Computed values

BaZnIn (C2/m) by PBEsol -> incompressibility 31 GPa